Simulation summary

Q: What does LDA give for CrN (P6₃/mmc, No. 194) (-2% uniaxial strain along [1-100])?
A: The density of states N(E) averaged over approximately EF ± 0.2 eV is 0.682 states/eV per atom.

Task: estimate the HSE06 result for ordered Rb₂Se₀.₂₅S₀.₂₅Te₀.₅ (P2/m, No. 10).
Answer: calculated direct band gap 2.568 eV

Q: What does PBEsol give for Ti₃MoMn₄ (Fmmm, No. 69)?
A: The density of states N(E) averaged over approximately EF ± 0.4 eV is 0.819 states/eV per atom, the spin polarization around the Fermi energy is -16.37 % and the largest atomic spin magnetic moment is 0.347 μB.

Task: estimate the PET-OMAD-S (machine-learned potential) result for In4ZnS3 (P2/c).
Answer: lowest zone-centre optic mode frequency (negative when imaginary) 35.18 cm^-1

Task: estimate the SevenNet-l3i5 (machine-learned potential) result for MgInSnP (P4mm).
Answer: mean atomic volume 24.9 A^3/atom

Q: What does PBEsol give for Nb3Co4Ge2Si2 (Immm)?
A: The mean atomic volume is 13.1 A^3/atom.

Q: What does PBEsol give for ordered Sn₀.₁Ge₀.₃Si₀.₆ (I4̄m2, No. 119)?
A: The mean atomic volume is 22.0 A^3/atom.

Task: estimate the r2SCAN+D3(BJ) result for C26H16Te2 (P2/c).
Answer: average of the 2 shortest interatomic distances from the Te site 2.083 Å

Task: estimate the r2SCAN result for RbK₂Yb₃S₆ (C2/m, No. 12).
Answer: mass density 4.682 g cm⁻³, unit cell dimension c 7.757 Å, β (conventional cell) 107.4 ° and average of the 6 shortest interatomic distances from the Rb site 3.247 Å

Task: estimate the PET-OMat-S (machine-learned potential) result for TiIr₂Ga (Fm3̄m, No. 225).
Answer: mean atomic volume 14.7 A^3/atom

Q: What does HSE06 give for ordered SnSe₀.₅Te₀.₅ (Pmn2₁, No. 31)?
A: The calculated VBM–CBM gap is 0.79 eV.

Task: estimate the LDA result for S (P3221) (+3% biaxial strain in the (11-20) plane) (remark: doubtful: it relaxed to a cell whose proportions differ from the given one's by over 8%).
Answer: reciprocal of the direction-averaged inverse hole effective mass 1.258 m0, strain energy 9.453 meV per atom and avg. in-plane stress (+ = tension) 2.355 GPa